First-principles data

transition-state theory on optB88-vdW//r2SCAN+rVV10 gives the reaction O-H* + Mo(PhEt)2 → O-Mo(PhEt)(PhEt·H)* (Mo(PhEt)2 = bis(ethylbenzene)molybdenum) at a full inhibitor layer of trimethoxy(propyl)silane (bound by Si(nPr)(OMe)3 + H* → SiC5H13O2* + CH4O; 2.8 per nm²), less one molecule per cell, on a-SiO2 (4.1 OH/nm²) (1.45 nm² slab cell, gas phase at 10 Pa) (remark: not checked against measurements; a spectator ligand has slipped on or left its metal; an unconfirmed saddle; one patch of a glass that a learned potential made; the product can fall back, so it assumes a further step that takes 1 s; the slab has a lower form; with estimated vibrations) a log10 of the net rate per site in s⁻¹ at 150 °C, ignoring competing reactions of -14.6, a log10 of the net rate per site in s⁻¹ at 250 °C, ignoring competing reactions of -14.8 and a log10 of the net rate per site in s⁻¹ at 350 °C, ignoring competing reactions of -14.9.
transition-state theory on rev-vdW-DF2//r2SCAN+rVV10 gives the reaction MoCl5 → MoCl4* + Cl* at a full inhibitor layer of isopropanol (bound by iPrOH + OH* → C3H7O* + H2O; 3.6 per nm²), less one molecule per cell, on a-Al2O3 (7.2 OH/nm²) (1.11 nm² slab cell, gas phase at 10 Pa) (remark: not checked against measurements; a product has no bond to the surface, and might desorb; a surface atom is drawn up, over an unknown barrier; from a constrained structure, not a true saddle; one patch of a glass that a learned potential made; other bonds change too; the product can fall back, so it assumes a further step that takes 1 s; the slab has a lower form; with estimated vibrations) a log10 of the net rate per site in s⁻¹ at 250 °C, ignoring competing reactions of 0.8, a log10 of the net rate per site in s⁻¹ at 400 °C, ignoring competing reactions of -2.5 and a log10 of the net rate per site in s⁻¹ at 550 °C, ignoring competing reactions of -4.5.
transition-state theory on optB88-vdW//r2SCAN+rVV10 predicts that the reaction MoOF3* + H2 → MoHF3(OH)* on surface product of MoOF4 + N-H* → N-MoOF3* + HF on a-Si3N4 with 4.3 NH2 and 4.3 NH sites per square nanometer (1.16 nm² slab cell, gas phase at 10 Pa) (remark: not checked against measurements; its edge-sharing tetrahedra may be unusually reactive; one patch of a glass that a learned potential made; the product can fall back, so it assumes a further step that takes 1 s; the slab has a lower form; with estimated vibrations) has a log10 of the net rate per site in s⁻¹ at 150 °C, ignoring competing reactions of -26.7, a log10 of the net rate per site in s⁻¹ at 250 °C, ignoring competing reactions of -23.5, a log10 of the net rate per site in s⁻¹ at 350 °C, ignoring competing reactions of -21.4 and a log10 of the net rate per site in s⁻¹ at 450 °C, ignoring competing reactions of -19.8.
transition-state theory on rev-vdW-DF2//r2SCAN+rVV10 gives the reaction Mo(NtBu)2(NMe2)2 → Mo(NtBu)2(NMe2)* + NMe2* (Mo(NtBu)2(NMe2)2 = bis(tert-butylimido)bis(dimethylamido)molybdenum) at a full inhibitor layer of acetic acid (bound by AcOH → C2H3O* + O* + ½ H2; 3.9 per nm²) on clean (110) surface of molybdenum (1.54 nm² slab cell, gas phase at 10 Pa) (remark: not checked against measurements; from a constrained structure, not a true saddle; the product can fall back, so it assumes a further step that takes 1 s; with estimated vibrations) a log10 of the net rate per site in s⁻¹ at 150 °C, ignoring competing reactions of -29.0, a log10 of the net rate per site in s⁻¹ at 250 °C, ignoring competing reactions of -27.2 and a log10 of the net rate per site in s⁻¹ at 350 °C, ignoring competing reactions of -26.0.
transition-state theory on optB88-vdW//r2SCAN+rVV10 predicts that the reaction [C4H9S]* + AlCl3 → Cl* + [C4H9S]AlCl2* at a full inhibitor layer of butanethiol (bound by BuSH → C4H9S* + ½ H2; 5.7 per nm²), less one molecule per cell, on clean (0001) surface of ruthenium (1.57 nm² slab cell, gas phase at 10 Pa) (remark: not checked against measurements; a higher saddle may lie on the way; an unconfirmed saddle; the product can fall back, so it assumes a further step that takes 1 s; the separated products may be too high; with estimated vibrations) has a log10 of the net rate per site in s⁻¹ at 150 °C, ignoring competing reactions of -7.5, a log10 of the net rate per site in s⁻¹ at 250 °C, ignoring competing reactions of -6.1 and a log10 of the net rate per site in s⁻¹ at 350 °C, ignoring competing reactions of -5.1.
transition-state theory on rev-vdW-DF2//r2SCAN+rVV10 predicts that the reaction O-H* + Hf(MeCp)2Me2 → O-Hf(MeCp)Me2* + MeCpH (Hf(MeCp)2Me2 = dimethylbis(methylcyclopentadienyl)hafnium) at a full inhibitor layer of butanethiol (bound by BuSH + OH* → C4H9S* + H2O; 3.3 per nm²), less one molecule per cell, on a-HfO2 (6.7 OH/nm²) (1.19 nm² slab cell, gas phase at 10 Pa) (remark: not checked against measurements; an unconfirmed saddle; one patch of a glass that a learned potential made; the separated products may be too high; with estimated vibrations) has a log10 of the net rate per site in s⁻¹ at 150 °C, ignoring competing reactions of -9.8, a log10 of the net rate per site in s⁻¹ at 250 °C, ignoring competing reactions of -8.4 and a log10 of the net rate per site in s⁻¹ at 350 °C, ignoring competing reactions of -7.5.
transition-state theory on rev-vdW-DF2//r2SCAN+rVV10 predicts that the reaction Mo(NMe2)4 → C8H23MoN4* + H* (by C-H scission; Mo(NMe2)4 = tetrakis(dimethylamido)molybdenum) at a full inhibitor layer of acetylacetone (enol) (bound by Hacac → C5H7O2* + ½ H2; 2.7 per nm²), less one molecule per cell, on clean (110) surface of tungsten (1.48 nm² slab cell, gas phase at 10 Pa) (remark: not checked against measurements; an unconfirmed saddle; assumes that the H is carried off; its electronic state is in doubt; with estimated vibrations) has a log10 of the net rate per site in s⁻¹ at 150 °C, ignoring competing reactions of -1.7, a log10 of the net rate per site in s⁻¹ at 250 °C, ignoring competing reactions of -2.5 and a log10 of the net rate per site in s⁻¹ at 350 °C, ignoring competing reactions of -3.1.